Calculated properties

optB88-vdW gives GaNbCS (space group R3m) a density of states within about 0.2 eV of the Fermi energy of 0.196 states/eV per atom and an average Fermi velocity of 3.842 10⁵ m/s.
r²SCAN gives Al5Ti3 (space group Pmmm, No. 47) ([100] axis strained uniaxially by +2%) a density of states within about 0.2 eV of the Fermi energy of 0.546 states/eV per atom.
vdW-DF gives MoZrN2 (space group P4/mmm) a density of states within about 0.2 eV of the Fermi energy of 0.699 states/eV per atom and an average Fermi velocity of 4.415 10⁵ m/s.
TPSS gives rock-salt LaSb (space group Fm-3m) a density of states within about 0.2 eV of the Fermi energy of 0.139 states/eV per atom.